Calculated properties

formula, case, method, remark, adsorption energy E_ads (negative = exothermic) [eV]
"SiMe3(OH) adsorbed on hydroxylated α-Al2O3(0001), with 15.3 bridging OH per nm²", "adsorbed as the whole molecule, 0.73 per square nanometre", ωB97M-V//r²SCAN+rVV10, not checked against measurements, -0.91
"Hf(OiPr)4 adsorbed on TiN(111), with a full layer of O in the places of the next N", "coverage 0.68 per nm², intact", vdW-DF2, "not checked against measurements; an idealized termination; counts from the monomer, though the vapour can be largely dimers; at best metastable, as a reacted form is lower in r2SCAN+rVV10; a bond of the surface opens", -2.39
CHF3 adsorbed on chlorinated rutile TiO2(110) with 2.6 terminal and 2.6 bridging Cl per nm², "adsorbed as the whole molecule, 0.87 per square nanometre", r²SCAN+rVV10, not checked against measurements; depends on the slab's thickness, -0.68
octafluorocyclobutane adsorbed on a free monolayer of h-BN, "adsorbed as the whole molecule, 0.74 per square nanometre", HSE06-D3//r²SCAN+rVV10, not checked against measurements, -0.24
AlEt3 adsorbed on bare Ru(0001), "coverage 0.99 per nm², intact", vdW-DF2, "the same calculation in r2SCAN+rVV10 missed its lab check; partly dissociated, with a bond stretched by over 18%; counts from the monomer, though the vapour can be largely dimers", -1.12
"acetic acid adsorbed on AlN(0001), with NH2 on three in four of the top Al atoms and NH3 on the rest", "adsorbed as the whole molecule, 1.00 per square nanometre", r²SCAN+rVV10, "not checked against measurements; the slab has an unscreened polarization field; at best metastable, as a reacted form is lower in r2SCAN+rVV10", -0.63
MeNHNH2 adsorbed on α-cristobalite SiO2(101) with 4.9 single silanols per nm², "adsorbed as the whole molecule, 0.61 per square nanometre", ωB97M-V//r²SCAN+rVV10, the same calculation in r2SCAN+rVV10 missed its lab check, -0.91
N2H4 adsorbed on Si(111)-(1×1)-H with monolayer H termination of the top Si atoms, "adsorbed as the whole molecule, 0.87 per square nanometre", ωB97M-V//r²SCAN+rVV10, not checked against measurements, -0.28